Calculated properties

HSE06 run on Hf on Si's site near the interface of monoclinic HfO2(001) on amorphous SiO2, 1.6 Å into the amorphous SiO2 from interface 2, at a site bonded to 4 O (remark: one site in one model; one charge is only metastable; includes a wider rearrangement of the stack; not converged with the cell's size; this method missed its lab check) finished: Et − EV (-1/-2, m-HfO2) = 5.73 eV, EC(m-HfO2) − E(-1/-2) = -0.05 eV, E(-1/-2) − EV, with EV of amorphous SiO2 = 6.34 eV, E_CBM(a-SiO2) − ε(-1/-2) = 1.13 eV